Calculations on tetragonal Ca2BaSiO5 in P-42m with MACE-MPA-0 (machine-learned potential) (remark: doubtful: the cell and its end members may not have kept one structure) yield a mixing enthalpy with respect to P-43m Ba3SiO5 and P-43m Ca3SiO5 of 69.00 meV/atom.